Computed values

HSE run on BaBiS3 (No. 221) finished: bulk elastic modulus = 57 GPa
MACE-MPA-0 (machine-learned potential) run on SrCrMoO6 (No. 8) finished: bulk elastic modulus = 33 GPa